Q: What does r2SCAN+rVV10 give for Na$_{2}$PuSn$_{3}$Se$_{6}$ [No. 12]?
A: The sizes of spin moments (with spin-orbit coupling, Pu) is 4.20 μB.

Q: What does DFT-r2SCAN give for CoSn$_{4}$ [No. 68]?
A: The states at the Fermi level is 0.38 per eV per atom.

Q: What does DFT-r2SCAN give for IrPtZn$_{6}$ [No. 69]?
A: The unscreened plasma energy of free electrons is 6.28 eV, the least unscreened plasma energy over polarisations is 5.24 eV, the lowest plasmon is 14.75 eV, the plasmonic quality −ε1/ε2 at 633 nm is 0.71, the sunlight absorbed by an opaque piece is 31 % and the daylight through a 10 nm film is 28 %.

Q: What does DFT-r2SCAN give for Ag$_{7}$ZnF$_{12}$ [No. 148] (remark: metallic, and in good metals electrons carry most of the heat)?
A: The bulk over shear modulus is 2.97, the longitudinal sound speed is 2.74 km/s, the transverse sound speed is 1.32 km/s, the mean sound speed is 1.49 km/s, the Debye temperature is 162 K and the minimum lattice thermal conductivity is 0.40 W/(m K).

Task: estimate the DFT-r2SCAN result for Nb$_{2}$Ni$_{9}$Ga [No. 123].
Answer: mean Bader basin volume (Nb) 12.1 Å³, mean Bader basin volume (Ni) 11.7 Å³ and mean Bader basin volume (Ga) 11.5 Å³

Q: What does DFT-r2SCAN give for Hf$_{5}$NbRh$_{4}$ [No. 123]?
A: The wavelength (dip in reflectance) is 420 nm and the reflectance (dip in reflectance) is 38 %.

Q: What does r2SCAN+rVV10 give for Ag3ReI2Br6 [C2/m]?
A: The sizes of spin moments (with spin-orbit coupling, Re) is 1.60 μB and the net spin moment (with spin-orbit coupling) is 1.98 μB per formula unit.

Task: estimate the DFT-r2SCAN result for PbLa3VO8 [Cmcm].
Answer: r2SCAN gap without the coupling 2.98 eV

Task: estimate the DFT-r2SCAN result for Ti4Mo3Ir [Pmmm].
Answer: permittivity at 633 nm (ε1) -2.0 and permittivity at 633 nm (ε2) 23

Q: What does DFT-r2SCAN give for VAl$_{8}$ [No. 139]?
A: The absorption of a small sphere in water (400 to 700 nm) is 6.8 μm²/μm³ and the absorption of a small sphere in water (700 to 1350 nm) is 2.1 μm²/μm³.

Q: What does DFT-r2SCAN give for SrAg2Au [Cmcm]?
A: The width of hyperbolic range is 0.00 eV and the mean interband ε2 from 800 to 2500 nm is 36.

Task: estimate the DFT-r2SCAN result for W4B3 [C2/m].
Answer: mean Bader charge (W) 0.76 e and mean Bader charge (B) -1.01 e

Task: estimate the r2SCAN+U+rVV10 result for RbTl2CrCl6 [P21/c].
Answer: field gradient Vzz (Cr) 0.153 ×10²¹ V/m², field gradient's asymmetry (Cr) 0.46, quadrupole coupling size (Cr) 0.554 MHz and highest NQR line (Cr) 0.286 MHz

Q: What does DFT-r2SCAN give for ordered Sc$_{1.5}$Al$_{0.5}$N [No. 194]?
A: The plasma frequency is 3.96 eV, the rms Fermi velocity is 4.94 ×10⁵ m/s, the resistivity times mean free path is 16.3 ×10⁻¹⁶ Ω m², the lowest plasma frequency is 1.41 eV, the highest plasma frequency is 4.74 eV and the resistivity times mean free path along best axis is 11.6 ×10⁻¹⁶ Ω m².

Q: What does r2SCAN+U+rVV10 give for Fr$_{2}$VI$_{6}$ [No. 166]?
A: The magnetisation is 0.042 T and the spin polarisation at Fermi level is 55 %.

Task: estimate the r2SCAN+rVV10 result for La3SiTe2 [Immm].
Answer: bulk modulus 59 GPa